Calculated properties

r2SCAN+rVV10 gives the etch step (*Si)SiH3 + H(g) → *Si• + SiH4(g) (H• breaking the last Si-Si back bond) on H-terminated Si(111) (one H per surface Si atom) (1.15 nm² supercell) (remark: this method missed its lab check on barriers; no saddle was found; semilocal DFT tends to lower or remove radicals' barriers) an activation barrier (from the start of the path) of 0.00 eV and an overall barrier (largest rise from any state to a later one, desorption included) of 0.18 eV.
rev-vdW-DF2//r2SCAN+rVV10 gives the reaction O-InMe2* + O3 → O-InMe(OOOMe)* (oxidant's insertion; following O-H* + InMe3 → O-InMe2* + CH4; the grafted In is bonded to one O and one OH of the surface) on α-cristobalite SiO2(101) with 4.9 single silanols per nm² (1.63 nm² cell) (remark: not checked against measurements; one determinant describes ozone poorly; the surface has already gained unpaired spins) an activation barrier (from the adsorbed state) of 0.00 eV.